Calculated properties

1. La3Sb5O12 (#217): HSE06 computed band gap E_g 4.31 eV
2. Hf2Zr6C7 (#225): r2SCAN B_0 213 GPa
3. Ca2NF (I41/amd): HSE06 computed band gap E_g 2.81 eV
4. BaSc4Ru3Ge (#129): r2SCAN surface energy γ of the lowest-energy face in its most stable termination 0.24 J/m2, work function Φ for the most stable facet and termination 1.87 eV